We ran HSE06 + Boltzmann transport with a constant mean free path on YAg$_2$ (space group I4/mmm, No. 139) (r2SCAN-relaxed structure) (remark: the same calculation in r2SCAN missed its lab check) and found that its single-band carrier concentration at 295 K from the absolute value of the mean R$_H$ is 7.48 ×10²² cm⁻³ and its μ$_H$/λ at 295 K (mean free path λ in nm) is 0.493 cm²/(V s).
We ran PBEsol + Boltzmann transport with a constant mean free path on AgMo$_6$Se$_8$ Chevrel phase (r2SCAN-relaxed structure) (remark: the same calculation in r2SCAN missed its lab check) and found that its single-band carrier concentration at 295 K from the absolute value of the mean R$_H$ is 1.55 ×10²² cm⁻³ and its μ$_H$/λ at 295 K (mean free path λ in nm) is 1.08 cm²/(V s).
When BaAl$_2$Si$_2$ (space group I4/mmm, No. 139) (r2SCAN-relaxed structure) is calculated with r²SCAN with spin–orbit coupling + Boltzmann transport with a constant mean free path (remark: the same calculation in r2SCAN missed its lab check), the single-band carrier concentration at 295 K from the absolute value of the mean R$_H$ is 0.683 ×10²² cm⁻³ and the μ$_H$/λ at 295 K (mean free path λ in nm) is 2.31 cm²/(V s).
We ran HSE06 + Boltzmann transport with a constant mean free path on La2CCl (space group R-3m) (r2SCAN structure) (remark: the same calculation in r2SCAN missed its lab check; so anisotropic that a polycrystal's value can lie far from the mean) and found that its single-band carrier concentration at 295 K from the absolute value of the mean R$_H$ is 1.67 ×10²² cm⁻³ and its μ$_H$/λ at 295 K (mean free path λ in nm) is 1.72 cm²/(V s).
When AlB2-type scandium diboride (r2SCAN-relaxed structure) is calculated with r²SCAN + Boltzmann transport with a constant mean free path (remark: this method missed its lab check; the bands' parts of the mean Hall coefficient nearly cancel, so unequal scattering could change even its sign), the single-band carrier concentration at 295 K from the absolute value of the mean R$_H$ is 52.8 ×10²² cm⁻³ and the μ$_H$/λ at 295 K (mean free path λ in nm) is 0.112 cm²/(V s).
We ran PBEsol + Boltzmann transport with a constant mean free path on ZrGe2 (space group Cmcm) (r2SCAN structure, axes c < a < b) (remark: the same calculation in r2SCAN missed its lab check; so anisotropic that a polycrystal's value can lie far from the mean) and found that its single-band carrier concentration at 295 K from the absolute value of the mean R$_H$ is 0.306 ×10²² cm⁻³ and its μ$_H$/λ at 295 K (mean free path λ in nm) is 8.24 cm²/(V s).
We ran LAK + Boltzmann transport with a constant mean free path on PdBe$_5$ (space group F$\bar{4}$3m, No. 216) (r2SCAN-relaxed structure) (remark: the same calculation in r2SCAN missed its lab check) and found that its single-band carrier concentration at 295 K from the absolute value of the mean R$_H$ is 1.09 ×10²² cm⁻³ and its μ$_H$/λ at 295 K (mean free path λ in nm) is 2.51 cm²/(V s).
When Ti$_5$Al$_2$C$_3$ MAX phase (r2SCAN-relaxed structure) is calculated with PBEsol + Boltzmann transport with a constant mean free path (remark: the same calculation in r2SCAN missed its lab check; so anisotropic that a polycrystal's value can lie far from the mean), the single-band carrier concentration at 295 K from the absolute value of the mean R$_H$ is 6.49 ×10²² cm⁻³ and the μ$_H$/λ at 295 K (mean free path λ in nm) is 0.507 cm²/(V s).
We ran r²SCAN + Boltzmann transport with a constant mean free path on BaOs$_2$P$_2$ (space group I4/mmm, No. 139) (r2SCAN-relaxed structure) (remark: this method missed its lab check; so anisotropic that a polycrystal's value can lie far from the mean) and found that its single-band carrier concentration at 295 K from the absolute value of the mean R$_H$ is 2.98 ×10²² cm⁻³ and its μ$_H$/λ at 295 K (mean free path λ in nm) is 0.892 cm²/(V s).
We ran LAK + Boltzmann transport with a constant mean free path on Chevrel-phase YMo$_6$S$_8$ (space group R$\bar{3}$, No. 148) (r2SCAN-relaxed structure) (remark: the same calculation in r2SCAN missed its lab check; so anisotropic that a polycrystal's value can lie far from the mean) and found that its single-band carrier concentration at 295 K from the absolute value of the mean R$_H$ is 0.371 ×10²² cm⁻³ and its μ$_H$/λ at 295 K (mean free path λ in nm) is 3.49 cm²/(V s).
When CaRu$_2$Ge$_2$ (space group I4/mmm, No. 139) (r2SCAN-relaxed structure) is calculated with HSE06 + Boltzmann transport with a constant mean free path (remark: the same calculation in r2SCAN missed its lab check; so anisotropic that a polycrystal's value can lie far from the mean), the single-band carrier concentration at 295 K from the absolute value of the mean R$_H$ is 0.668 ×10²² cm⁻³ and the μ$_H$/λ at 295 K (mean free path λ in nm) is 3.31 cm²/(V s).
When CaAuCd (space group Pnma) (r2SCAN structure, axes b < a < c) is calculated with r²SCAN + Boltzmann transport with a constant mean free path (remark: this method missed its lab check; the bands' parts of the mean Hall coefficient nearly cancel, so unequal scattering could change even its sign), the single-band carrier concentration at 295 K from the absolute value of the mean R$_H$ is 8.02 ×10²² cm⁻³ and the μ$_H$/λ at 295 K (mean free path λ in nm) is 0.461 cm²/(V s).